DFT results

formula & space group & functional & result \\
\hline
C$_{15}$H$_{15}$NO & P2$_1$, #4 & HSE & calculated least direct gap 5.37 eV; calculated band gap with spin-orbit coupling 5.27 eV \\
C24H24Cl6Cu2N4O8 & P-1 & HSE & calculated least direct gap 3.82 eV \\